Within DFT (r2SCAN), ZrTi2Se4 (space group C2/m) is found to have a density of states at the Fermi level of 0.38 per eV per atom.
Co₃Ti₂Y (space group P4/mmm) was studied in DFT (r2SCAN), where its density of states at the Fermi level equals 0.35 per eV per atom.
Within DFT (r2SCAN), GaHf₂ (space group P6₃/mmc) is found to have a density of states at the Fermi level of 0.88 per eV per atom.
Within DFT (r2SCAN), In₂ZnCo₃ (space group P4/mmm) is found to have a density of states at the Fermi level of 0.34 per eV per atom.